DFT results

A neutral Zr-on-Al antisite (site 1 of 3) in D023 ZrAl3 [I4/mmm] (40-atom cell) was studied in DFT (r2SCAN), where its average outward displacement of the defect's nearest neighbors equals 0.044 Å and its maximum host-atom displacement Δr<sub>max</sub> equals 0.084 Å.

Within DFT (r2SCAN), neutral antisite Sb on the Co sublattice (Sb<sub>Co</sub>) in skutterudite cobalt triantimonide (32 atoms/cell) is found to have an average outward displacement of the defect's nearest neighbors of 0.300 Å and a maximum host-atom displacement Δr<sub>max</sub> of 0.329 Å.